r2SCAN gives L12 ZnPt3 (Pm-3m, cubic) (remark: doubtful) a Hill-averaged shear modulus GH of 76.56 GPa, an E_Hill of 207.2 GPa, a polycrystalline Poisson's ratio ν (Hill average) of 0.353, a polycrystalline P-wave velocity of 4.299 km s⁻¹, a speed of sound (shear waves, polycrystal) of 2.046 km s⁻¹ and a Debye temperature (elastic) of 279.3 K.
HSE06 gives Te substituting for Se (site 2 of 3) in a sheet of PtSSe (1 in 9) a computed largest Eg near the Fermi energy of 1.913 eV and a computed E_gap (HOMO-LUMO) of 1.913 eV.